First-principles data

crystal & system & functional & remark & free-surface segregation energy, ΔE$_{seg}$^FS, relative to substitutional solute in bulk Mo, for the lowest-energy site on either fracture surface (negative = segregation favored) [eV] \\
\hline
F at the Σ9 (114)[1-10] symmetric tilt grain boundary in bcc Mo & one solute atom per 0.84 nm² & DFT-r2SCAN & not checked against measurements & -5.80 \\